Calculated properties

rhombohedral Na2TaNbO6 [#146] by SevenNet-l3i5 (machine-learned potential) → lowest optical phonon at the zone centre (negative if imaginary) 71.29 cm⁻¹
TiVGeSi3 [C2] by SevenNet-l3i5 (machine-learned potential) → lowest optical phonon at the zone centre (negative if imaginary) 125.8 cm⁻¹
cubic SiGe7 [#215], (110) in-plane biaxial strain of +2% by Tersoff (force field) → lowest optical phonon at the zone centre (negative if imaginary) 154.0 cm⁻¹
HgI2, sheet by PET-OMat-S+D3(BJ) (machine-learned potential) → lowest optical phonon at the zone centre (negative if imaginary) 13.43 cm⁻¹